Computed values

With r2SCAN+rVV10, we obtain for a 2-atom Bi cluster on Si(111), with one CH3 on each top Si atom (lowest flat-lying form) a shortest Bi-Bi distance within the cluster of 2.66 Å, a shortest distance to a surface H atom of 3.36 Å, a net Bader charge on the cluster of 0.04 e, a net Hirshfeld spin moment on the cluster of 0.0 μB and an adhesion energy against the free cluster frozen in this shape (positive if bound) of 0.27 eV.